DFT results

C2 N2 Ti3 V1 in R3m | optB88-vdW | DOS near E$_F$ (about ±0.4 eV) 0.404 states/eV per atom